Simulation summary

Crystal & Space group & Method & Result \\
\hline
ZrRu5Al4 & P4/mmm & r2SCAN meta-GGA & reflectivity at 450 nm 45 %; reflectivity at 550 nm 40 %; reflectivity at 633 nm 37 %; reflectivity at 650 nm 37 % \\
Hf2Ru5AlB2 & P4/mbm & r2SCAN meta-GGA & DOS at the Fermi level (SOC included) 0.55 per eV per atom; binding energy per atom relative to free atoms (SOC included) 6.61 eV/atom \\
C4H12AlN & P2_1/c, #14 & r2SCAN+rVV10 & electron DOS mass mde 4.4 m_0; conduction band effective density of states Nc at 300 K 2.3e+20 cm⁻³; gap to the next-higher conduction band 0.00 eV; hole mass 2.4 m_0; density of states effective mass of holes 4.7 m_0; effective valence band density of states (300 K) 2.5e+20 cm⁻³ \\
AgCuZrTe3 & C2/m, #12 & r2SCAN+rVV10 & energy separation between the two highest valence bands 0.15 eV \\